Formula  Space group  Case  Method  Remark  Result
intermetallic IrCu2Al  R3m, #160  -  GGA-PBEsol  -  near-Fermi-level density of states (DOS, window half-width ≈ 0.2 eV) 0.450 states/eV per atom
hafnium molybdenum nitride (Hf2MoN3)  P-3m1, #164  -  rSCAN  -  near-Fermi-level density of states (DOS, window half-width ≈ 0.2 eV) 0.421 states/eV per atom
PbCo2ZrO6  P4/mmm  on the lattice of BaCo2ZrO6  GGA-PBE  doubtful  near-Fermi-level density of states (DOS, window half-width ≈ 0.2 eV) 0.514 states/eV per atom; DOS spin polarization near EF -27.89 %; largest atomic spin magnetic moment 0.172 μB
cubic double perovskite strontium chromium rhenium oxide  -  -3.6% biaxial strain in the (111) plane, other dimensions held  GGA-PBEsol  doubtful  near-Fermi-level density of states (DOS, window half-width ≈ 0.2 eV) 0.217 states/eV per atom; DOS spin polarization near EF -88.36 %; largest atomic spin magnetic moment 2.040 μB; strain energy per atom 46.91 meV per atom; direction-averaged in-plane stress σip (positive for tension) -18.90 GPa